First-principles data

[RPBE//rev-vdW-DF2] elementary step SiH3CH3* → CH3* + SiH3* on the Si-terminated C54-TiSi2(111) slab bearing 1.7 C6H6 species per nm², surface cell area 1.82 nm² (remark: it binds differently on the clean surface; the clean surface's cell may differ in width): energy of the transition state less that on the clean surface, both relative to the gas = 0.01 eV